Computed values

[GGA-PBEsol] monoclinic Hf4Se3Te (C2), +1.6% biaxial strain in the (010) plane: volume = 20.2 Å³ per atom
[r²SCAN] rhombohedral Be2S4TeZn3 (R3m): volume = 19.1 Å³ per atom